DFT results

crystal, system, method, remark, result
F segregated at the Σ9 (114)[1-10] symmetric tilt grain boundary in fcc Ir, 1 solute atom per 1.25 nm², r2SCAN meta-GGA, not checked against measurements; the parted cell's thin grains changed as it relaxed, free-surface segregation energy from a substitutional site in bulk Ir (negative if bound) (solute left where the cleavage finds it) -2.88 eV
tungsten at the coincidence-lattice interface of iridium (111) with the titanium-terminated (111) face of TiN, "solute coverage 1 atom per 1.02 nm², 16:13 coincidence cell, 13.9° rotation, TiN strained 0.8% and 0.8%", r2SCAN meta-GGA, "not checked against measurements; an idealized interface, with no sites tried inside the TiN; the conductor would break within itself first", free-surface segregation energy from a substitutional site in bulk Ir (negative if bound) (solute on the Ir fracture surface) -0.27 eV